Computed values

formula & space group & method & result \\
\hline
C$_{24}$H$_{24}$MnN$_6$O$_4$ & P-1, #2 & r2SCAN+rVV10 & calculated least direct gap 1.84 eV \\
Ti$_3$Cu$_4$Si$_6$ & I4/mmm, #139 & DFT (r2SCAN) & mean Bader charge (Ti) 1.33 e; mean Bader charge (Cu) -0.27 e; mean Bader charge (Si) -0.49 e \\
BaIn4 & I4/mmm & DFT (r2SCAN) & states at the Fermi level 0.19 per eV per atom \\
Mg$_2$Pt$_3$Si & R-3m, #166 & DFT (r2SCAN) & states at Fermi level with spin-orbit coupling 0.18 per eV per atom; cohesive energy with spin-orbit coupling 4.77 eV/atom \\
Pd$_6$InO$_8$ & Fm-3m, #225 & DFT (r2SCAN) & states at the Fermi level 0.44 per eV per atom \\
K$_3$Mg$_2$SbO$_6$ & C2/m, #12 & DFT (r2SCAN) & hole mass (at 7° from [101]) 2.2 m_e; hole mass (along b) 4.3 m_e; hole mass (at 2° from [10−1]) 8.2 m_e \\
Sr$_4$Au$_2$Bi$_5$ & P2/m, #10 & r2SCAN+rVV10 & absorption of a small sphere in water (400 to 700 nm) 33 μm²/μm³; absorption of a small sphere in water (700 to 1350 nm) 4.1 μm²/μm³ \\
HfTaCN & R3m, #160 & DFT (r2SCAN) & mean Bader basin volume (Hf) 10.8 Å³; mean Bader basin volume (Ta) 11.1 Å³; mean Bader basin volume (C) 12.0 Å³; mean Bader basin volume (N) 11.8 Å³ \\
Fr$_2$NaSbF$_6$ & Fm-3m, #225 & DFT (r2SCAN) & energy above hull 68 meV/atom; density 6.04 g/cm³; formation energy with spin-orbit coupling -2.750 eV/atom \\
Cu3Ag5 & P4mm & DFT (r2SCAN) & interband ε2 (0.5 eV) 31; interband ε2 (0.75 eV) 14; interband ε2 (1 eV) 4.6; interband ε2 (1.25 eV) 2.0; interband ε2 (1.5 eV) 1.1; interband ε2 (2 eV) 2.3 \\
SrPd$_4$P$_2$ & P4$_2$/mnm, #136 & DFT (r2SCAN) & elastic constant (C11) 157 GPa; elastic constant (C12) 94.2 GPa; elastic constant (C13) 108 GPa; elastic constant (C33) 182 GPa; elastic constant (C44) 65.2 GPa; elastic constant (C66) 34.7 GPa \\
Ba12InGa5 & C2/m & DFT (r2SCAN) & nearest neighbours (Ga–Ga) 2.43 Å; nearest neighbours (Ba–Ga) 3.34 Å; nearest neighbours (Ba–In) 3.61 Å \\
Li$_3$Rh$_2$S$_6$U & C2/m & hybrid DFT (HSE06) & calculated band gap 0.40 eV \\
ScHf$_2$CuAu$_2$Zn$_3$ & Amm2, #38 & DFT (r2SCAN) & mean Bader charge (Sc) 1.64 e; mean Bader charge (Hf) 1.73 e; mean Bader charge (Cu) -0.80 e; mean Bader charge (Au) -1.87 e; mean Bader charge (Zn) -0.18 e \\
SrRhPdSn$_2$ & P4/nmm, #129 & DFT (r2SCAN) & resistivity times mean free path along worst axis 35.5 ×10⁻¹⁶ Ω m² \\
Sc$_3$Zr$_2$NbN$_6$ & C2/m, #12 & DFT (r2SCAN) & interband ε2 (3 eV) 2.1; interband ε2 (5 eV) 5.8 \\